{"formula": "Y2AlN3", "sg": "Immm", "xc": "r²SCAN", "ρ [g/cm3]": 5.365, "nearest-neighbor distance averaged over all atoms [Å]": 2.231, "a-axis lattice constant [Å]": 3.249, "b [Å]": 4.814, "c-axis length [Å]": 9.770, "⟨d_NN⟩ (Y site, 6-fold coordination) [Å]": 2.385}
{"formula": "CuSeO4", "sg": "Cmcm", "case": "+0.75% uniaxial strain along [100]", "xc": "SevenNet-0 (machine-learned potential)", "strain energy [meV atom⁻¹]": 0.207, "uniaxial normal stress (compression negative) [GPa]": 0.696}
{"formula": "Bi2FeAlO6", "sg": "R3", "case": "+1.5% uniaxial strain along [0001]", "xc": "MACE-MPA-0 (machine-learned potential)", "remark": "not the ground state", "strain energy [meV atom⁻¹]": 1.341, "uniaxial normal stress (compression negative) [GPa]": 2.288}
{"formula": "chalcopyrite silver aluminum selenide", "case": "+3% biaxial strain in the (110) plane, other dimensions held", "xc": "GGA-PBE", "remark": "without LO-TO splitting", "highest-frequency Γ mode without LO–TO splitting [cm-1]": 322}